Within r²SCAN+rVV10, cesium yttrium telluride (CsYTe4) (I4/mcm) (remark: another defect is cheaper) is found to have a minimum swap energy ΔE_swap over pairs of unlike atoms of 3.52 eV. barium protactinium oxide (Ba5Pa4O15) (P-3c1) (compare: mixture) was studied in RPBE, where its V0 (RPBE) equals 18.15 Å³ per atom and its energy of formation E_f at the RPBE level equals -3.189 eV/atom. intermetallic ScV2Al20 (Fd-3m) was studied in r2SCAN, where its calculated bandgap energy equals 0.00 eV. Within r2SCAN, the intermetallic MnAg3In2(01-11) surface (P-3m1) is found to have a surface formation energy of 0.80 J m-2. the TlSe-type TlInS2(110) surface was studied in r²SCAN+rVV10, where its surface formation energy equals 0.31 J m-2. Within an optimally tuned hybrid (PBE-based), barium bismuth oxide (BaBi2O6) (P-31m) is found to have a tuned short-range Fock exchange fraction α of 19.9 % and a ⟨r²⟩ − ⟨r⟩² of the Wannier function used for tuning of 3.09 Å². gadolinium magnesium hafnium oxide (Gd2MgHfO6) (P21/m) was studied in r2SCAN, where its calculated bandgap energy equals 4.61 eV. nickel beryllium silicide (Ni2BeSi) (Fm-3m) was studied in r2SCAN, where its mass per unit volume equals 6.55 g/cm³, its energy above the convex hull of competing phases equals -26 meV/atom, its cohesive energy of the solid equals 4.96 eV/atom and its density of states at the Fermi level equals 0.39 per eV per atom. Within r2SCAN, Sc3Ti5SbO16 (C2/m) (non-spin-polarized) is found to have a mass per unit volume of 3.98 g/cm³ and a cohesive energy of the solid of 6.59 eV/atom. A C dopant on a N site (CN) in BN (F-43m) was studied in the study of a defect in DD-RSH-CAM (with r²SCAN+rVV10's lattice and size correction), where its DD-RSH-CAM donor transition level below the conduction band minimum equals 6.00 eV, its defect acceptor ionization energy EA − EV from DD-RSH-CAM equals 1.44 eV and its distance of the deepest charge transition level from the closer band edge, calculated with DD-RSH-CAM equals 1.44 eV. Within r2SCAN, the Ir2SnAs4Te(001) surface (Pnnm) is found to have an electron work function of 4.83 eV. hafnium tin carbide (Hf6Sn3C4) (R3m) was studied in r2SCAN, where its magnetic moment per atom equals 0.00 μB per atom.